Compound  Case  Method  Remark  Result
amorphous SiO₂ with 4.1 OH/nm²  tetrakis(dimethylamido)zirconium adsorbed on a full inhibitor layer of bis(dimethylamino)dimethylsilane (bound by SiMe2(NMe2)2 + H* → SiC4H12N* + C2H7N; 2.1 per nm²), less one molecule per cell,, 1.45 nm² of surface per supercell  transition-state theory on rev-vdW-DF2//r2SCAN+rVV10  not checked against measurements; one patch of a glass that a learned potential made; the reference layer relaxed to a lower form; the slab has a lower form; with estimated vibrations  decadic logarithm of the molecular desorption rate constant in s⁻¹ at 150 °C 12.1
amorphous Si3N4 with 4.3 NH2 and 4.3 NH per nm², carrying the product of RuO4 → RuO4* (with new covalent bonds)  H2 adsorbed, 1.16 nm² of surface per supercell  transition-state theory on rev-vdW-DF2//r2SCAN+rVV10  not checked against measurements; one patch of a glass that a learned potential made; the precursor's own reaction is doubtful; the slab has a lower form  decadic logarithm of the molecular desorption rate constant in s⁻¹ at 250 °C 13.0; decadic logarithm of the molecular desorption rate constant in s⁻¹ at 350 °C 13.0; decadic logarithm of the molecular desorption rate constant in s⁻¹ at 450 °C 12.9